{"compound": "Ti₂TaNbO₈", "space_group": "Immm", "method": "SevenNet-0 (machine-learned potential)", "bulk modulus [GPa]": 207}
{"compound": "Ir4CuAl5", "space_group": "P4/mmm", "method": "SevenNet-0 (machine-learned potential)", "volume [Å³/atom]": 13.6}
{"compound": "HfZrS₂Se₂", "system": "bismuth dopant on a zirconium site in a sheet, 25% Bi", "method": "DFT-r2SCAN", "work function [eV]": 6.53}
{"compound": "WMoSeTe₃", "system": "2D slab", "method": "revTPSS", "remark": "doubtful", "ionization energy [eV]": 5.13}
{"compound": "Ga₂Al₂As₃Sb", "space_group": "P3m1", "method": "DFT-r2SCAN", "lattice constant a [Å]": 4.085, "lattice constant c [Å]": 13.46}
{"compound": "YCu₄Al₂", "space_group": "I4/mmm", "system": "(101) surface plane, 7.9 Å film", "method": "DFT (LDA)", "work function [eV]": 4.95}
{"compound": "NbPtS4", "space_group": "P2/m", "method": "r2SCAN+D3(BJ)", "volume [Å³/atom]": 19.7}
{"compound": "Rh₄CoAl₅", "space_group": "P4/mmm", "system": "(110) surface plane, 8.3 Å film", "method": "r2SCAN+rVV10", "work function [eV]": 4.92}
{"compound": "Hf2Ge", "space_group": "I4/mcm", "system": "Si substituting for Ge, 1 in 8", "method": "PBEsol+SOC", "density of states within about 0.4 eV of the Fermi level [states/eV per atom]": 0.454}
{"compound": "Au₇Ag₂In₂", "space_group": "C2/m", "system": "(110) surface plane, 12.4 Å film", "method": "DFT-HSE06", "computed band gap [eV]": 0.00}
{"compound": "Ti₄CoNi₃Si₄", "space_group": "Pm", "method": "OFR2", "density of states within about 0.4 eV of the Fermi level [states/eV per atom]": 0.646}
{"compound": "Ag2PdO2", "space_group": "C2/m", "system": "(110) surface, 11.3 Å film", "method": "DFT-HSE06", "computed smallest direct gap [eV]": 1.214}